[HSE06] LuBiGeWO8 (space group I-4): magnetic moment = 0.00 μB/atom
[r2SCAN] Ca5LaC2 (space group P4/nmm): magnetic moment = 0.00 μB/atom
[r2SCAN] magnesium iron chromium oxide (MgFe2CrO6) (space group Ima2) (remark: the magnetic order is undecided): magnetic moment = 0.00 μB/atom
[r2SCAN] rubidium gold iodide (Rb4AuI3) (space group I4/mmm): magnetic moment = 0.00 μB/atom
[PBEsol] praseodymium indium antimonide (Pr2InSb4) (space group P-4m2) (remark: 4f moments left out): magnetic moment = 0.00 μB/atom
[r2SCAN+U+rVV10] Mg2Mn2AsBr5 (space group R-3m): magnetic moment = 0.00 μB/atom
[r2SCAN+rVV10] CoVF8 (space group P21): magnetic moment = 0.00 μB/atom
[r2SCAN+rVV10] In2Ta3Cl9 (space group C2/m): magnetic moment = 0.00 μB/atom
[r2SCAN] tetragonal scheelite BiVO4 (space group I41/a): magnetic moment = 0.00 μB/atom
[r2SCAN+rVV10] RaBaSiSeS3 (space group Pnma): magnetic moment = 0.00 μB/atom
[r2SCAN+rVV10] Zr5S9Cl2 (space group C2/m): magnetic moment = 0.00 μB/atom
[r2SCAN+U] YNiO3 (space group P21/c): magnetic moment = 0.20 μB/atom
[r2SCAN] Li3Ti5Al8 intermetallic (space group P4/mmm): magnetic moment = 0.00 μB/atom
[r2SCAN+U+rVV10] cesium cobalt manganese chloride (Cs2CoMnCl6) (space group P-3m1) (remark: the magnetic order is undecided): magnetic moment = 0.20 μB/atom
[r2SCAN] zinc molybdenum oxide (ZnMoO4) (space group C2221): magnetic moment = 0.00 μB/atom
[r2SCAN+U] Mo3O(P2O7)2 (space group Pmmn): magnetic moment = 0.00 μB/atom
[r2SCAN+U] lutetium chromium fluoride (Lu2CrF8) (space group Cmmm): magnetic moment = 0.00 μB/atom
[r2SCAN] ScRh2Al (space group P63/mmc): magnetic moment = 0.00 μB/atom
[PBE] gadolinium aluminum fluoride (GdAlF6) (space group Fm-3m): magnetic moment = 0.88 μB/atom
[r2SCANh] LiAs5O12 (space group Cm): magnetic moment = 0.00 μB/atom
[r2SCAN+rVV10] ScPaF8 (space group P422): magnetic moment = 0.00 μB/atom
[r2SCAN+rVV10] strontium lead manganese oxide (SrPbMnO4) (space group I4mm): magnetic moment = 0.00 μB/atom
[r2SCAN+U] gadolinium iron fluoride (GdFeF6) (space group R-3) (remark: the magnetic order is undecided): magnetic moment = 0.25 μB/atom
[HSE06] CsBrF4 (space group P4/mmm): magnetic moment = 0.00 μB/atom